Task: estimate the rVV10+U result for La2ZnSi [P4/mmm].
Answer: average vF 3.288 10⁵ m/s

Task: estimate the LDA result for AlNi3 [Cmmm] (remark: doubtful).
Answer: average vF 2.359 10⁵ m/s